DD-PBE0 on HSE06 geometries run on α-aluminium oxide, Si-H pair (Si(Al)–H(i)), charge -1, spin 1/2, about C3 symmetry, nucleus: Al with 6 O at 1.88 to 1.96 Å, 3.1 Å from the atom with the most spin (remark: the isotropic part lacks core polarization) finished: isotropic ²⁷Al hyperfine coupling a = -5.41 MHz, axial ²⁷Al hyperfine coupling b (A∥ = a + 2b) = 0.79 MHz
r²SCAN on HSE06 geometries run on wurtzite aluminum nitride, interstitial Al (Al(i)), charge 0, spin 1/2, about Cs symmetry, nucleus: Al with 3 N at 1.85 to 2.00 Å and 6 Al at 2.30 to 2.57 Å, part of the defect, 2.3 Å from the atom with the most spin (remark: the isotropic part lacks core polarization) finished: isotropic ²⁷Al hyperfine coupling a = -49.4 MHz, axial ²⁷Al hyperfine coupling b (A∥ = a + 2b) = 22.4 MHz